Computed values

| compound | space group | method | remark | effective mass of electrons [m_0] | experiment |
|---|---|---|---|---|---|
| Ca2V2O7 | P-1 | r2SCAN, without spin-orbit coupling, over all directions | or more | 50.00 | - |
| BaTiF6 | Fm-3m | r2SCAN+U+rVV10, without spin-orbit coupling, over all directions | - | 7.64 | - |
| titanium tin oxide (TiSnO4) | Cmmm, no. 65 | r2SCAN+rVV10, without spin-orbit coupling, over all directions | - | 0.80 | - |
| 2H-SiC | P63mc | r2SCAN, without spin-orbit coupling, over all directions | - | 0.36 | SiC (α, wurtzite, P63mc): electron mass 0.6 m_e |